| formula | symmetry | system | functional | remark | result |
|---|---|---|---|---|---|
| clean molybdenum (110) surface | - | reaction [C4H9S]* + InMe3 → Me* + [C4H9S]InMe2 (InMe3 = trimethylindium) at a full inhibitor layer of butanethiol (bound by BuSH → C4H9S* + ½ H2; 5.9 per nm²), 1.54 nm² cell | optB88-vdW//r2SCAN+rVV10 | not checked against measurements; from a constrained structure, not a true saddle; the top may be a constrained point on the way into the layer | apparent activation energy relative to the separated reactants 2.68 eV |
| amorphous In-Ga-Zn oxide (In:Ga:Zn = 1:3:2) | - | O atom (bonded to 1 In and 2 Ga; 3.49 Å from the defect) at an O vacancy (charge +2; the missing O was bonded to 1 In and 2 Ga; nearest metals Ga at 2.2 Å, In at 2.6 Å, Ga at 3.0 Å, Zn at 3.4 Å and In at 3.5 Å) | DFT (r2SCAN) | such values missed their lab check; a learned potential made the glass; includes a lasting rearrangement of the glass | ¹⁷O NMR quadrupolar coupling parameter C_Q 5.58 MHz; quadrupolar asymmetry 0.59 |
| amorphous InGaZnO4 | - | O atom (bonded to 1 In, 1 Ga and 2 Zn; 2.83 Å from the defect) at an O vacancy holding two H (charge +2; as one H on metal and a hydroxyl; the missing O was bonded to 3 In and 1 Zn; nearest metals In at 2.0 Å, In at 2.3 Å, In at 2.4 Å, Zn at 2.4 Å and Zn at 3.0 Å) | LAK on r2SCAN geometries | such values missed their lab check; a learned potential made the glass | ¹⁷O NMR quadrupolar coupling parameter C_Q 3.79 MHz |
| In-Ga-Zn oxide (amorphous, 1:2:1 metal atomic ratio) | - | O atom (of a hydroxyl; neighbours In at 2.21 Å (which has 6 O), In at 2.25 Å (5 O); H at 0.977 Å; 0.98 Å from the defect) at interstitial H (charge +1; as a hydroxyl; nearest metals Ga at 2.4 Å, In at 2.6 Å, In at 2.7 Å, In at 2.9 Å and In at 3.0 Å) | DFT (r2SCAN) | such values missed their lab check; a learned potential made the glass; the sign means little, as η is near 1 | ¹⁷O NMR quadrupolar coupling parameter C_Q 6.10 MHz; quadrupolar asymmetry 0.84 |
| added W atom in a-Ru₅₀Ta₅₀ | - | relaxed from the largest voids, mean over sites | DFT (r2SCAN) | not checked against measurements; a learned potential made the glass | solution energy relative to bulk W 1.07 eV |
| Hf₄CuSi₄ | C2/m | r2SCAN structure, axes b < c < a | LAK + Boltzmann transport with a constant mean free path | the same calculation in r2SCAN missed its lab check | 1/(e·abs(mean RH)) at 295 K 0.980 ×10²² cm⁻³; Hall mobility at 295 K normalized to a 1 nm mean free path 2.99 cm²/Vs |
| am-Al₂O₃ with a surface OH concentration of 7.2 per nm² | - | N atom (bonded to H and 2 C, and to Al of the surface) of intact adsorbed HNMe2, coverage 0.90 per nm² | r2SCAN ΔSCF on r2SCAN+rVV10 geometries | one small patch, and a learned potential made the glass; the surface is metastable, as it has a lower form | BE(N 1s) relative to E_vac of the surface prior to adsorption (single-line experimental calibration) 405.89 eV |
| the gas-phase dissociative ionization e⁻ + SeMe(SMe) → Se(SMe)⁺ + CH3 + 2 e⁻ | - | - | r2SCAN-D4//ωB97X-D3(BJ) | not checked against measurements | thermochemical threshold Eth(0 K) 10.54 eV |
| the reaction Ti(N(CH3)2)Cl2* → Ti(N(CH3)2)Cl* + Cl* on Al-terminated γ-TiAl(110) | - | - | harmonic transition-state theory on r2SCAN+rVV10//rev-vdW-DF2 | the same calculation in rev-vdW-DF2 missed its lab check on barriers; the energy of spin polarization is rev-vdW-DF2's; the slab's lower magnetic state isn't used | log10 k_fwd (s⁻¹) at 200 °C 7.0; log10 k_fwd (s⁻¹) at 300 °C 8.1; log10 k_fwd (s⁻¹) at 400 °C 8.9; log10 of the site-normalized backward rate constant in s⁻¹ at unit coverages, 300 °C 11.9 |
| RhGe₄ | P3₁21 | r2SCAN structure | r2SCAN with spin–orbit coupling + Boltzmann transport with a constant relaxation time | the same calculation in r2SCAN missed its lab check on Hall coefficients for a constant mean free path; so anisotropic that a polycrystal's value can lie far from the mean | ordinary Hall coefficient R0 at 295 K in a weak field parallel to a (negative for electron-like carriers) 11.2 ×10⁻¹⁰ m³/C; ordinary weak-field Hall coefficient at 295 K with the field along the c axis (negative for electron-like carriers) 24.2 ×10⁻¹⁰ m³/C; orientation-averaged normal Hall coefficient at 295 K (low field, negative for n-type conduction) 15.5 ×10⁻¹⁰ m³/C |
| indium phosphide | - | H on the P site (HP), neutral, H relaxed off the site, like an interstitial beside a vacancy, 1e20 defects/cm³ | r2SCAN + T-matrix and Boltzmann transport | this method missed its lab check | lattice contribution to the thermal conductivity at 200 K 23.8 W/(m·K); lattice contribution to the thermal conductivity at 400 K 14.1 W/(m·K); lattice contribution to the thermal conductivity at 600 K 10.3 W/(m·K) |
| initially bare β-Si3N4(10-10), after adsorbing 4.5 HCl per nm² | - | 1.32 nm² cell | r2SCAN+rVV10 | a rebuilt layer, which a real surface needn't reach; from a provisional projection | initial-state average ICOHP of the back bonds to Si left unbroken, for surface N that gains 1 added H neighbors -10.63 eV; post-modification mean ICOHP of surviving back bonds to Si at surface N bonded to 1 added H -8.44 eV |